{"formula": "LiNbO3", "sg": "Pm-3m", "xc": "mBJ", "calculated minimum direct band gap [eV]": 3.394, "measured": "LiNbO3 (R3c): smallest direct gap = 4.3 eV (single crystal, 298 K, direct transition)"}